TiTaVRh (P4mm) by DFT-r2SCAN => theoretical band gap with SOC 0.00 eV